Simulation summary

- adsorbate-free NiAl(110), ordered monolayer of the alkyne C20H38 (R-C≡CH → RCC* + ½ H2, R = octadecyl), 4.33 molecules per nm², 1 per cell: optB88-vdW on rev-vdW-DF2 geometries (remark: not checked against measurements) reaction energy per molecule (from the uncoated surface and the gas, negative if favourable) -3.20 eV
- reaction SiCl$_4$* → SiCl$_3$* + Cl* on Ru/Si-terminated CsCl-type RuSi(110) precovered with 14.4 Si per nm², 0.97 nm² cell: rev-vdW-DF2 (remark: DFT didn't follow the whole path) Si-Cl distance in the transition state (breaking bond) 2.19 Å, magnitude of the transition state's imaginary frequency (rigid slab) 7 cm-1, net Bader charge on the adsorbate in the transition state -0.47 e, zero-point correction to the forward barrier -0.03 eV
- A-type La$_2$O$_3$, O–Hf defect pair ($\mathrm{O_{i}}$–$\mathrm{Hf_{La}}$), charge -1, C3 but nearly C3v symmetry: RPBE at r²SCAN's lattice (remark: the structure may be metastable in r2SCAN) bond length O-Hf (at the defect) 1.949 Å
- Si$_3$N$_4$ (amorphous, surface F: 4.3 nm⁻², surface NH: 4.3 nm⁻²), etch step (*N)2(*NH)SiF + H2O(g) → (*N)2SiF(OH)···*NH2 (H2O adding across the Si-N back bond (to *NH)), at the Si that starts bonded to F at 1.59, N at 1.69, N at 1.80 and N at 1.84 Å, 1.16 nm² cell: RPBE//r²SCAN+rVV10 (remark: r2SCAN+rVV10 missed its lab check on barriers; its edge-sharing tetrahedra may be unusually reactive; one patch of a glass that a learned potential made; one site of one small amorphous model; other bonds change too; the surface is metastable, as it has a lower form) reverse barrier 4.04 eV
- reaction H2O* + O* → 2 OH* on Si-terminated TaSi2(10-12) precovered with 11.8 O per nm², 1.53 nm² cell: optB88-vdW//rev-vdW-DF2 (remark: not checked against measurements; the surface itself rearranges; the layer rearranges into a lower form than its reference; the layer has a lower arrangement that the search missed) reaction energy (each species adsorbed separately) -2.16 eV
- gas-phase reaction Si(CH3)3(OCH3) + SiCl(OSiH3)3 → SiCl(CH3)3 + Si(OCH3)(OSiH3)3, second reactant: a molecular model of a chloride; surface modeled: silica: transition-state theory with Eckart tunneling on r²SCAN-D4//ωB97X-D3(BJ) (remark: not checked against measurements; part of the path wasn't followed, so the barrier may be higher; a lower saddle may exist) log10 of the rate constant in cm³ molecule⁻¹ s⁻¹ (100 °C, high-pressure limit) -31.8, log10 of the rate constant in cm³ molecule⁻¹ s⁻¹ (200 °C, high-pressure limit) -28.7, log10 of the rate constant in cm³ molecule⁻¹ s⁻¹ (300 °C, high-pressure limit) -26.6, log10 of the rate constant in cm³ molecule⁻¹ s⁻¹ (400 °C, high-pressure limit) -25.1
- homogeneous gas reaction in which ScHBr$_2$ and BH$_3$ swap ligands to yield ScH$_2$Br and BH$_2$Br: r²SCAN-D4//ωB97X-D3(BJ) (remark: not checked against measurements) reaction enthalpy at 298 K 142.5 kJ/mol
- CoSi (No. 198), freestanding 0.62-nm-thick (110)-oriented thin film, 12 atomic layers, both faces Si-terminated and cut 0.58 Å above the next Co/Si layer, with 3.7 H atoms/nm² adsorbed in an ordered layer on the top face, 300 K, current along [1-10]: PBEsol on rescaled r²SCAN geometries (remark: not checked against measurements; functionals differ widely on its moments) ballistic conductance per width 3.10 G₀/nm, ballistic conductance per cross-sectional area 0.387 ×10¹⁵ S/m², ratio to the bulk's ballistic conductance per area 5.09, ratio to the bulk's conductivity (at the same constant relaxation time) 5.26, share of the ballistic conductance in the majority spin channel 62 %, ratio to the clean film's ballistic conductance (along the same crystal direction) 0.984
- hydroxylated α-Al$_2$O$_3$(0001) slab carrying 15.3 bridging OH groups per square nanometre, reaction O-H* + (O)2Zr(C5H5)(NMe2)* → (O)3Zr(C5H5)* + HNMe2 (later ligand exchange; following O-H* + ZrCp(NMe2)3 → O-Zr(C5H5)(NMe2)2* + HNMe2 and then O-H* + O-Zr(C5H5)(NMe2)2* → (O)2Zr(C5H5)(NMe2)* + HNMe2; the grafted Zr is bonded to three O of the surface), 1.37 nm² cell: r²SCAN+rVV10 (remark: not checked against measurements; the proton has already passed before the step; the starting fragment isn't quite the equation's) reaction energy (to the separated products) 1.17 eV, reaction energy (to the adsorbed products, before desorption) 0.72 eV, desorption energy of the gaseous product 0.44 eV
- carbon substituting for oxygen together with added hydrogen near the amorphous Al$_2$O$_3$/amorphous InGaZn$_4$O$_7$ interface, 0.3 Å into the amorphous Al2O3 from interface 1: HISS (remark: one site in one model; a metastable level in HSE06; includes a wider rearrangement of the stack; the same calculation in HSE06 missed its lab check) transition level above valence band of amorphous InGaZn4O7 (+4/+3) 1.41 eV
- Ti impurity at the coincidence-matched Mo(110)/bilayer-graphene heterointerface, one solute atom per 1.12 nm², matched at 16:22 surface cells, rotated by 6.2°, graphene strained by -0.1% and -2.6%: RPBE+D4 (remark: the same calculation in r2SCAN missed its lab check; an idealized interface, with no sites tried inside the graphene; its dispersion energy is unsure; its electronic state is unsure) Rice-Wang change in the work of separation per solute atom (negative if embrittling) (solute on the Mo fracture surface) -0.23 eV
- the reaction CH3CH2OH* → CH3CHOH* + H* on Ru(0001) precovered with 9.8 CO per nm², 1.02 nm² cell: RPBE//rev-vdW-DF2 (remark: the barrier may be too high, as the path starts above the reactants' lowest state; any barrier to entering the layer is left out) energy of the transition state relative to the gas-phase reactant 1.96 eV
- BPSG oxide with atomic ratios B/Si = 3/14 and P/Si = 2/14 (simulation cell Si$_{28}$B$_6$P$_4$O$_{75}$), one N2 molecule, at one cell's bottleneck, in a ring of 5 Si, 3 B, 2 P and 10 O atoms, centred 1.99 Å from the nearest atom of the undisturbed glass, closest contact N to B 2.56 Å: transition-state theory on r²SCAN+rVV10 (remark: not checked against measurements; the glass is a bond-switching model; uncertain by an order of magnitude or more; a real film may be far more permeable) log10 of the permeability in mol/(m s Pa) (that cell's, dilute gas, 25 °C) -31.4, log10 of the permeability in mol/(m s Pa) (that cell's, dilute gas, 200 °C) -25.3, log10 of the permeability in mol/(m s Pa) (that cell's, dilute gas, 400 °C) -22.1, log10 of the permeability in mol/(m s Pa) (that cell's, dilute gas, 900 °C) -18.8
- the aqueous cleavage of the Si-N bond of Si(OH)3-NHSi(NH2)3 (a cluster model of silicon nitride) by HF with H3O⁺, 3 further explicit waters, etchant at 1 mol/L, its parts already together, associative path: LC-ωPBE-D3(BJ)/SMD//B3LYP-D4 (remark: this method missed its lab check; the change with temperature is unreliable; ωB97M-V's Si-N barriers are far below those from measured etch rates) log10 of the Eyring rate per bond in s⁻¹ (80 °C, 1 mol/L of preassociated etchant) 7.2
- α-quartz SiO2(10-10) with 7.6 vicinal silanols per nm², etch step (*O)2SiF2 + HF(g) + HF(g) → (*O)SiF3 + *OH + HF(g) (HF breaking the Si-O back bond, with a second HF as the proton's relay; once the site has reacted with 1 HF), 1.31 nm² cell: rev-vdW-DF2//r²SCAN+rVV10 (remark: r2SCAN+rVV10 missed its lab check on barriers; a higher saddle may lie on the way) activation barrier (from the adsorbed state) 1.77 eV, transition-state energy (relative to the separated reactants) 0.51 eV, reverse barrier (from the adsorbed products) 0.70 eV
- 3C-SiC, Ag atom occupying a Si lattice site ($\mathrm{Ag_{Si}}$), 3C polytype, charge -1, spin 1, about C3v symmetry, nucleus: C with 3 Si at 1.81 Å and 1 Ag at 2.12 Å, 3.52 Å from the atom with the most spin: DD-PBE0 on HSE06 geometries isotropic ¹³C hyperfine coupling a -2.61 MHz, axial ¹³C hyperfine coupling b (A∥ = a + 2b) -0.90 MHz, net spin on the atom (in its Voronoi cell) 0.028 electrons
- monoclinic HfO$_2$ (No. 14), vanadium atom occupying a Hf lattice site, charge +2, spin 1/2, about C1 symmetry, nucleus: Hf with 7 O at 2.02 to 2.25 Å, 2.2 Å from the atom with the most spin: DFT-HSE06 (remark: a lower, rearranged state exists) net spin on the atom (in its Voronoi cell) -0.007 electrons, net d spin on the atom (in its PAW sphere) -0.007 electrons
- amorphous SiO2 on monolayer MoS2, S atom (bonded to 3 Mo at 2.37 to 2.38 Å; 2.8 Å from the defect's centre; 1.5 Å into the monolayer MoS2 from the interface) at an S vacancy with added 2 F (charge -1; spin moment 1 μB; 0.7 Å into the monolayer MoS2 from the interface) in a stack: PBEsol ΔSCF on HSE06+D3(BJ) geometries (remark: atoms' shifts narrowly missed their lab check; one small model of the interface; the mean of any spin-split line; includes a wider rearrangement of the stack; atoms move off their sites) core-level S 2p binding-energy shift (relative to the same atom without the defect) -0.30 eV
- Ge(111) surface with each top-layer Ge bonded to one H, after 14.4 O/nm² are adsorbed, 1.25 nm² cell: r²SCAN+rVV10 (remark: a rebuilt layer, which a real surface needn't reach; from a provisional projection) mean O-Ge ICOHP (added O bonded to 2 Ge) -7.49 eV, mean O-Ge bond order ICOBI (added O bonded to 2 Ge) 0.76
- SiGe (F-43m) with Cd on 6.25% of the Ge sites (1.5×10²¹ cm⁻³), ordered alloy, periodic array of neutral dopants, at the undoped r2SCAN lattice, no spin-orbit coupling: HSE06 on r²SCAN geometries (remark: this method missed its lab check) calculated change in the band gap on doping (between the host-like band edges) -0.396 eV
- chlorine-on-oxygen substitutional defect in Ga$_2$O$_3$ (amorphous), at an O site originally bonded to Ga at 1.90 Å, Ga at 1.90 Å, Ga at 1.98 Å: DD-PBE0 (remark: a learned potential made the glass; not checked against measurements; one site in one model; one of its charges may have a lower form) transition level below conduction band (+1/-1) 0.26 eV
- bcc W, vacancy–Mn defect pair ($\mathrm{V_{W}}$–$\mathrm{Mn_{W}}$), in the lowest form on its migration path: DFT-r2SCAN local moment on the solute 3.2 μB, change in the total moment from the defect 2.8 μB
- ruthenium-doped 2H-WS$_2$ (P63/mmc) at a doping level of 7.7×10²⁰ atoms/cm³ (4.17% W-site substitution), bulk layered crystal, periodic array of neutral dopants, at the undoped r2SCAN+rVV10 lattice, site symmetry mm2, no spin-orbit coupling: r²SCAN on r²SCAN+rVV10 geometries (remark: not checked against measurements; another form is close in energy, and other methods may prefer it) shift on doping of the lowest level into which the conduction band edge splits -0.355 eV, spectral weight of the lowest level into which the conduction band edge splits 11 %, shift on doping of the second-lowest level into which the conduction band edge splits -0.199 eV, spectral weight of the second-lowest level into which the conduction band edge splits 11 %, shift on doping of the third-lowest level into which the conduction band edge splits -0.019 eV, spectral weight of the third-lowest level into which the conduction band edge splits 37 %
- shorted capacitor of polar (Pca21) Hf0.5Zr0.5O2 (001) on Ti-ended TiN(111) and under Au(111), 8 cation planes thick, ordered alloy, rock-salt TiN and fcc Au strained to fit the film, abrupt single-domain model, polarization counted from cubic fluorite: spin-polarized r²SCAN+rVV10 on geometries relaxed without spin (remark: not checked against measurements; an electrode reconstructed) energy difference between the polarities (polarized up minus down) -1.87 J/m²
- intact Si-O bond near the HfO$_2$/SiO$_2$/Si(110) interface, 1.0 Å into the amorphous SiO2 from interface 1, the upper (110) face of Si against SiO2, total charge 0, reaction: among the atoms of Si-O + H2, a step that breaks H-H and forms O-H and Si-H: r²SCAN + harmonic transition-state theory (remark: one path at one site in one model; a more direct path may be much lower; may include a change elsewhere in the stack; only H's modes are counted, with one too many at the saddle; no tunnelling; not checked against measurements) kinetic isotope effect on the reverse rate, hydrogen over deuterium (at 125 °C) 1.5, kinetic isotope effect on the reverse rate, hydrogen over deuterium (at 400 °C) 1.2
- clean Rh(111) surface, surface Rh atom (bonded to 9 Rh, and to I and Ti of the adsorbate; 0.1 Å above the adsorbate-free surface's top heavy atom; one of 3 alike) beside reacted TiI4 (split into I3Ti (on Rh) and I (on Rh)), coverage 1.01 per nm²: RPBE ΔSCF on r²SCAN+rVV10 geometries (remark: its lab check passed, but had no case like this; other products may be lower) core-level Rh 3d5/2 binding energy (from the Fermi level, calibrated to one measured line) 306.94 eV, core-level Rh 3d5/2 binding-energy shift (relative to the substrate's own line) -0.28 eV
- cubic GaAs, Cr atom occupying a Ga lattice site ($\mathrm{Cr_{Ga}}$), neutral, 3 unpaired electrons: PBEsol (partly with r²SCAN force constants) + T-matrix (remark: not checked against measurements; leaves out scattering by the defect's spin or reorientation; rough, as its electronic state depends on the k-points) lowest resonant phonon-scattering frequency (sharp or broad, from the scattering phase shifts) 0.98 THz
- rhombohedral LaAlO$_3$, migration of the As interstitial, path: the lowest for long-range travel, charge +3: DFT-HSE06 (remark: an unconfirmed saddle; not checked against measurements) migration barrier 1.38 eV
- gas-phase ion-pair formation e⁻ + As(NEtMe)2(OH) → As(NEtMe)(OH)⁻ + NEtMe⁺ (rearranged) + e⁻: ωB97M-V//ωB97X-D3(BJ) (remark: not checked against measurements) thermochemical threshold energy at 0 K 6.86 eV
- BH$_3$* → BH$_2$* + H* on Ir(111) precovered with 7.8 Cl/nm², 1.03 nm² cell: harmonic transition-state theory on RPBE//rev-vdW-DF2 (remark: the layer rearranges into a higher form than its reference, and a lower one may exist; the search may have missed a lower arrangement of the layer; the saddle is mainly another motion than the bond's breaking; further bonds break past the saddle) log10 of the forward rate constant in s⁻¹ (200 °C) 10.7, log10 of the forward rate constant in s⁻¹ (300 °C) 11.2, log10 of the forward rate constant in s⁻¹ (400 °C) 11.5
- fluorinated (111)-oriented bixbyite Y$_2$O$_3$ surface with 3.1 μ-F per nm², Cl atom (bonded to 3 Y of the surface) of reacted MoO2Cl2 (split into ClMoO2 (on O and Y) and Cl (on Y)), coverage 0.52 per nm²: r²SCAN ΔSCF on r²SCAN+rVV10 geometries (remark: not checked against measurements; other products may be lower) core-level Cl 2p3/2 binding-energy shift (relative to Cl bonded to Mo in gaseous MoO2Cl2) -3.48 eV, initial-state part of the Cl 2p3/2 shift (relative to Cl bonded to Mo in gaseous MoO2Cl2) -2.44 eV, final-state (screening) part of the Cl 2p3/2 shift (relative to Cl bonded to Mo in gaseous MoO2Cl2) -1.04 eV
- amorphous GeS2, reaction S-S + H2O → S-OH + H-S of one molecule with one S-S bond, at one 2.06 Å bond picked for a low transition state, with the attacked S bonded to 1 S and 1 Ge, and the leaving S to 1 S and 1 Ge at an angle of 100° to the bond, at the transition state: r²SCAN+rVV10 (remark: a learned potential made the glass; other bonds change too; the highest of 2 saddles) Bader charge of the attacked S -0.11 e, Bader charge of the leaving S -0.79 e, Bader charge of the molecule's O -1.13 e, Bader charge of the transferred H 0.59 e